Computed values

crystal	case	method	remark	grafting energy per additional molecule between grafting densities of 3.37 and 3.85 nm⁻² (negative = favourable) [eV]
adsorbate-free Ti(0001) surface	ordered monolayer of the thiol C6H6S (R-SH → RS* + ½ H2, R = phenyl)	r2SCAN+rVV10 on rev-vdW-DF2 geometries	not checked against measurements; r2SCAN+rVV10's magnetism here may be an artefact; a small difference, which magnifies errors; at one density or more, a ring has leant over, and binds through its carbons; at one density or more, a packing with broken molecules is lower, so the layer may not last; at one density or more, without spin, though the layer may be magnetic	-8.9